We ran scalar-relativistic r2SCAN on the chlorine–technetium neutral-atom pair in isolation (Φ = V/VC, with VC the bare-nucleus Coulomb repulsion, lowest electronic state found) (remark: not checked against measurements) and found that its interatomic screening function at 0.6 Å separation is 0.0438, its interatomic screening function at 0.7 Å separation is 0.0312 and its interatomic screening function at 0.8 Å separation is 0.0221.

When wurtzite AlN co-doped with Ca (16.7% of cation sites) and Hf (16.7% of cation sites) ((0001) monodomain film, in-plane biaxial strain -2%, a single quasi-random Al32Ca8Hf8N48 configuration) is calculated with DFT-r2SCAN (remark: not checked against measurements), the 33 component of the piezoelectric stress tensor e is 1.21 C m⁻², the 31 component of the piezoelectric stress tensor e is -0.83 C m⁻², the 15 component of the piezoelectric stress tensor e is -0.47 C m⁻² and the e31,eff of a substrate-clamped thin film is -1.37 C m⁻².

When the reaction O-Hf(NEtMe)3* + H2O → O-Hf(NEtMe)2(OH)* + HNEtMe (co-reactant's ligand exchange; following O-H* + Hf(NEtMe)4 → O-Hf(NEtMe)3* + HNEtMe; the grafted Hf is bonded to two O and one OH of the surface) on hydroxylated monoclinic ZrO2(001), with 7.5 bridging OH per nm² (1.07 nm² cell) is calculated with r2SCAN+rVV10, the Hf–O distance for the bond formed in the reaction, in the product is 1.95 Å.

When P21/c Hf0.5Zr0.5O2 with 6.25% of the cations replaced by Co, charge-balanced by O vacancies at 3.12% site concentration (fully relaxed Hf15Zr15Co2O62 supercell, one special quasi-random structure) is calculated with r2SCAN+rVV10, the monoclinic angle β is 99.6 °, the volume per cation site is 34.56 Å3 and the total magnetization of the cell, spin only, initialized ferromagnetically is 6 μB.